First-principles data

AM05 run on rhombohedral Cl2HK (space group R-3m, rhombohedral) finished: average volume per atom = 32 Å³ per atom
DFT-PBEsol run on monoclinic Co2Ni3Pd2 (space group Cm, monoclinic), under +3% shear between [010] and [100] finished: nearest-neighbor distance averaged over all atoms = 2.486 Å, minimum first-shell distance around Co = 2.453 Å, first-shell Co bond distance (max.) = 2.635 Å
DFT-HSE06 run on CoRuHf3Si4 (space group Cm) finished: computed band gap Eg = 0.0 eV
MACE-MPA-0 (machine-learned potential) run on rhombohedral Se6TeZn7 (space group R3m, rhombohedral) finished: Voigt–Reuss–Hill shear modulus = 24.20 GPa, E_Hill = 63.13 GPa, elastic modulus C11 = 92.48 GPa, elastic modulus C12 = 37.13 GPa, elastic modulus C13 = 30.75 GPa, elastic modulus C33 = 102.2 GPa